1. CrPt5 (P4/mmm), (101) surface, 10.6 Å film: HSE06 net magnetic moment μ 0.44 Bohr magnetons per atom
2. Hf2Zr2V3Fe3W2 (R3m): r²SCAN net magnetic moment μ 0.35 Bohr magnetons per atom
3. NaCl-type plutonium phosphide: HSE06 net magnetic moment μ 2.49 Bohr magnetons per atom [measured: saturation moment per atom 0.21 μB (NaCl type, extrapolated to 0 K)]
4. rhombohedral CoCu2Al (11-20) (R3m, no. 160), slab thickness = 3.9 Å: GGA-PBEsol net magnetic moment μ 0.39 Bohr magnetons per atom
5. tetragonal Ti4VGa5 (110) (P4/mmm, no. 123), slab thickness = 5.8 Å: r²SCAN (remark: doubtful) net magnetic moment μ 0.45 Bohr magnetons per atom
6. cubic Rb2RuI6 (111) (Fm-3m, no. 225), slab thickness = 6.4 Å: HSE06 net magnetic moment μ 0.22 Bohr magnetons per atom
7. tetragonal CrIr4 (001) (I4/m, no. 87), slab thickness = 3.8 Å: GGA-PBEsol (remark: doubtful) net magnetic moment μ 0.35 Bohr magnetons per atom
8. monoclinic MgNd2TiO6 (010) (P21/c, no. 14), slab thickness = 8.4 Å: GGA-PBEsol net magnetic moment μ 0.60 Bohr magnetons per atom
9. Mn2Fe4Co (R3m): GGA-PBEsol (remark: doubtful) net magnetic moment μ 0.46 Bohr magnetons per atom
10. Pt2Ni8Ga (C2/m): mTASK net magnetic moment μ 0.56 Bohr magnetons per atom
11. Cs2K2OsO4 (C2/m), (010) surface, 9.6 Å film: GGA-PBEsol net magnetic moment μ 0.22 Bohr magnetons per atom
12. rhombohedral LiTbSe2 (11-20) (R-3m, no. 166), slab thickness = 6.0 Å: GGA-PBEsol net magnetic moment μ 1.50 Bohr magnetons per atom
13. IrCu3Al6, (11-20) slab, roughly 8 Å in thickness, outermost Al sites occupied by Co: HISS net magnetic moment μ 0.57 Bohr magnetons per atom
14. cubic V2MoMn (110) (Fm-3m, no. 225), slab thickness = 6.2 Å: r²SCAN (remark: doubtful) net magnetic moment μ 0.16 Bohr magnetons per atom
15. epsilon-HFeO2 (100), slab thickness = 8.3 Å: HSE06 net magnetic moment μ 1.25 Bohr magnetons per atom
16. tetragonal Co4ZnGa3 (110) (P4/mmm, no. 123), slab thickness = 6.0 Å: r²SCAN net magnetic moment μ 0.53 Bohr magnetons per atom
17. WFe2Ni (I-4m2), (100) surface, 5.4 Å film: optB86b-vdW net magnetic moment μ 0.92 Bohr magnetons per atom
18. tetragonal SmPtSi (100) (I41md, no. 109), slab thickness = 4.2 Å: GGA-PBEsol net magnetic moment μ 1.99 Bohr magnetons per atom
19. tetragonal Mo2VO6 (001) (P42/mnm, no. 136), slab thickness = 12.5 Å: GGA-PBEsol net magnetic moment μ 0.12 Bohr magnetons per atom
20. tetragonal FePt4Zn (P4/mmm, no. 123): r²SCAN net magnetic moment μ 0.65 Bohr magnetons per atom
21. NiGaSnSiO6 (R3): BLYP net magnetic moment μ 0.18 Bohr magnetons per atom
22. monoclinic FeCo5B2 (P21, no. 4): GGA-PBEsol net magnetic moment μ 0.93 Bohr magnetons per atom
23. PtPdNi2 (R-3m), (11-20) surface, 6.6 Å film: r²SCAN net magnetic moment μ 0.59 Bohr magnetons per atom
24. tetragonal CoPtPdNi (100) (I-4m2, no. 119), slab thickness = 3.8 Å: SOGGA net magnetic moment μ 0.89 Bohr magnetons per atom
25. orthorhombic V2Ni3 (Cmcm, no. 63): PBEsol+SOC net magnetic moment μ 0.25 Bohr magnetons per atom
26. tetragonal Co4Pt5Ni (P4/mmm, no. 123): GGA-PBEsol net magnetic moment μ 1.00 Bohr magnetons per atom
27. orthorhombic TiMo2CrC4 (Pmm2, no. 25): mBEEF net magnetic moment μ 0.14 Bohr magnetons per atom
28. NpBr3 (P63/m), (0001) surface, 8.7 Å film: PBEsol+SOC net magnetic moment μ 0.92 Bohr magnetons per atom
29. PdFeOTe (P4/nmm), (101) surface, 3.5 Å film: HSE06 (remark: doubtful: the cells may differ in a second way, such as a distortion that only some of them made, so their differences needn't come from the stated change) net magnetic moment μ 0.93 Bohr magnetons per atom
30. TiVO4, (010) slab, ~8 Å thick ({100} of the parent tetragonal lattice), outermost O replaced by Se: HSE06 net magnetic moment μ 0.17 Bohr magnetons per atom
31. rhombohedral Fe2Co2Al (10-11) (R-3m, no. 166), slab thickness = 9.9 Å: TM net magnetic moment μ 1.69 Bohr magnetons per atom
32. Rb3CrF6 (Fm-3m): HSE06 net magnetic moment μ 0.30 Bohr magnetons per atom